Computed values

Within r2SCAN with spin–orbit coupling, VFePd6 (space group P4/mmm) is found to have a magnetocrystalline anisotropy constant of 0.12 MJ/m³ and a magnetocrystalline anisotropy (MCA) of 0.044 meV per magnetic atom.
Within r2SCAN with spin–orbit coupling, intermetallic V$_{2}$AuSn (space group I4/mmm) is found to have a magnetocrystalline anisotropy constant of 0.30 MJ/m³ and a magnetocrystalline anisotropy (MCA) of 0.063 meV per magnetic atom.
intermetallic MnPd$_{12}$Zn$_{3}$ (space group P4/mmm) was studied in r2SCAN with spin–orbit coupling, where its magnetocrystalline anisotropy constant equals -0.019 MJ/m³ and its magnetocrystalline anisotropy (MCA) equals -0.028 meV per magnetic atom.
Within r2SCAN with spin–orbit coupling, chromium manganese aluminum carbide (CrMnAlC) (space group P-3m1) is found to have a magnetocrystalline anisotropy constant of 0.012 MJ/m³ and a magnetocrystalline anisotropy (MCA) of 0.0022 meV per magnetic atom.
Within r2SCAN with spin–orbit coupling, intermetallic ZrCoCuIn (space group F-43m) is found to have a magnetocrystalline anisotropy constant of -0.052 MJ/m³ and a magnetocrystalline anisotropy (MCA) of -0.021 meV per magnetic atom.
intermetallic Fe$_{4}$Rh (space group I4/m) was studied in r2SCAN with spin–orbit coupling, where its magnetocrystalline anisotropy constant equals 0.17 MJ/m³, its magnetocrystalline anisotropy (MCA) equals 0.017 meV per magnetic atom, its anisotropy field equals 0.19 T, its magnetic hardness parameter κ equals 0.20 and its upper bound on (BH)_max equals 318 kJ/m³.
Within r2SCAN with spin–orbit coupling, intermetallic Ni$_{7}$Rh$_{2}$Cu$_{2}$ (space group P-1) is found to have a magnetocrystalline anisotropy constant of 0.21 MJ/m³, a magnetocrystalline anisotropy (MCA) of 0.018 meV per magnetic atom, an anisotropy field of 0.83 T, a magnetic hardness parameter κ of 0.81 and an upper bound on (BH)_max of 81 kJ/m³.
Within r2SCAN with spin–orbit coupling, intermetallic YNi$_{9}$In$_{2}$ (space group R-3m) is found to have a magnetocrystalline anisotropy constant of -0.29 MJ/m³ and a magnetocrystalline anisotropy (MCA) of -0.032 meV per magnetic atom.
Mg2Co5NiB2 (space group P4/mbm) was studied in r2SCAN with spin–orbit coupling, where its magnetocrystalline anisotropy constant equals 2.16 MJ/m³.
FeCo3Ga2 (space group P4/mmm) was studied in r2SCAN with spin–orbit coupling, where its magnetocrystalline anisotropy constant equals -0.079 MJ/m³ and its magnetocrystalline anisotropy (MCA) equals -0.0086 meV per magnetic atom.
Cr2FeRh9 (space group P4/mmm) was studied in r2SCAN with spin–orbit coupling, where its magnetocrystalline anisotropy constant equals -0.52 MJ/m³ and its magnetocrystalline anisotropy (MCA) equals -0.18 meV per magnetic atom.
Within r2SCAN with spin–orbit coupling, intermetallic VFeIrPt (space group Pmmm) is found to have a magnetocrystalline anisotropy constant of 3.55 MJ/m³, a magnetocrystalline anisotropy (MCA) of 0.61 meV per magnetic atom, an anisotropy field of 25 T, a magnetic hardness parameter κ of 5.82 and an upper bound on (BH)_max of 26 kJ/m³.